Calculated properties

Formula  Symmetry  Case  Functional  Remark  Result
Pt<sub>4</sub>GeV  P-6m2, No. 187  (0001) biaxial strain, ε = -2.4%  AM05  -  density of states within about 0.2 eV of the Fermi level 0.996 states/eV per atom; spin polarisation near the Fermi level 29.50 %; largest spin moment on one atom 0.763 μB; energy relative to the unstrained cell 24.58 meV/atom; mean in-plane stress, positive in tension -11.19 GPa
Pb<sub>2</sub>BiVO<sub>6</sub>  P4/mmm, No. 123  at 4 gigapascals  PBEsol  not the ground state  density of states within about 0.2 eV of the Fermi level 0.244 states/eV per atom; spin polarisation near the Fermi level 77.15 %; largest spin moment on one atom 0.966 μB